Simulation summary

Formula, Symmetry, Case, Functional, Computed band gap [eV]
C₃H₂₀N₄O₁₀, Fmm2, P = 3 GPa, r2SCAN+D3(BJ), 5.85